Calculated properties

With a learned potential, we obtain for Ba2CuFeO5 [Pmmm] (pair: Cu Fe) a lowest two-atom swap energy from a machine-learned potential (MLIP-relaxed cells, no DFT relaxation) of 1.02 eV and a MLIP energy of the most stable alternative ordering relative to the crystal (smallest cells, or any cell if clearly below the crystal, relaxed with the MLIP but not DFT) of 51 meV per atom.